CuHg2BSe4 (space group I-4), Zn substituting for Cu, 1 in 5 | BEEF-vdW | substitution energy: -0.49 eV
monoclinic strontium metaniobate, Se on the O site (site 5 of 6), 1 in every 24 substituted | DFT (PBEsol) | substitution energy: 4.85 eV
AlBaCaCu (space group R3m, #160), Ni on the Al site, 1 in every 7 substituted | OFR2 (remark: doubtful: it includes the strain energy of another functional's geometry) | substitution energy: 0.41 eV
CGeSi8 (space group R3m, #160), P on the Si site (site 1 of 8), 1 in every 32 substituted | HSE06 hybrid DFT | substitution energy: -0.46 eV
HfTa3C2As2 (space group P3m1), Pb substituting for As (next to 3 Hf and 3 Ta), 1 in 8 | DFT (PBEsol) | substitution energy: 2.65 eV
NbP2Si2Ta (space group P4mm, #99), C on the P site (next to 4 Nb, 4 P and 1 Ta), 1 in every 16 substituted | PET-MAD-S 1.6 (machine-learned potential) | substitution energy: 3.18 eV
AsSnTe3, Al on the As site in a sheet, 1 in every 7 substituted | DFT (PBEsol) | substitution energy: -1.03 eV
In2LaPd8 (space group P-1, #2), Ni on the Pd site (site 4 of 4), 1 in every 24 substituted | PET-OMat-S (machine-learned potential) | substitution energy: 0.85 eV